Calculated properties

## SiHCl<sub>3</sub> on fluorinated rutile SnO<sub>2</sub>(110) (4.7 terminal F and 4.7 bridging F per nm²), molecularly adsorbed at 0.78 per nm²
HSE06-D3//r2SCAN+rVV10 results
remark: not checked against measurements; depends on the slab's thickness; at best metastable, as a reacted form is lower in r2SCAN+rVV10
E<sub>slab</sub>+ads − E<sub>slab</sub> − E<sub>ads</sub>,free: -0.50 eV

## a-GaZnO (Ga:Zn = 5:1), Ga atom (with a share of the trapped electrons; neighbours O at 1.87, 1.88 and 1.93 Å; nearest metal Ga at 2.40 Å; 1.57 Å from the defect) at an O vacancy (charge 0; the missing O was bonded to 3 Ga; nearest metals Ga at 1.4 Å, Ga at 1.6 Å, Ga at 2.6 Å, Ga at 3.3 Å and Ga at 3.3 Å)
LAK ΔSCF on r2SCAN geometries results
remark: not checked against measurements; a learned potential made the glass; includes a lasting rearrangement of the glass
Ga 2p core-level binding energy shift relative to the Ga average in the defect-free film: -0.32 eV

## a-InGaZnO<sub>4</sub> model prepared by cooling at 3 K/ps, O atom (bonded to 1 In and 2 Ga at 1.83 to 2.13 Å), defect-free quenched configuration #6
LAK on r2SCAN geometries results
remark: such values missed their lab check; a learned potential made the glass
¹⁷O C_Q: 4.48 MHz

## m-ZrO<sub>2</sub>, substitutional C impurity at the O site paired with a substitutional Ga impurity at the Zr site (CO–GaZr), charge 0, spin 1/2, on the O site with 3 Zr at a mean 2.09 Å, about C1 symmetry, nucleus: Zr with 7 O at 2.04 to 2.35 Å, 3.32 Å from the atom with the most spin
HSE06 results
remark: this charge is never the stable one
quadrupole interaction constant eQV_zz/h for zirconium-91: 33.9 MHz
η: 0.41
spin density integrated over the atom's Voronoi cell: 0.011 electrons
spin-up minus spin-down s occupation in the atom's PAW sphere: 0.002 electrons
net p-electron spin within the atom's projector augmented-wave sphere: 0.001 electrons
N<sub>d</sub>↑ − N<sub>d</sub>↓ in the atom's PAW sphere: 0.008 electrons